Computed values

Crystal & Symmetry & Functional & Result \\
\hline
Zn3Zr & Pm-3m, No. 221 & r2SCAN+rVV10 & atomic volume 16.3 A^3/atom \\
Rb2MnF4 & I4/mmm & PBEsol & highest spin magnetic moment among all atomic sites 4.094 μ_B \\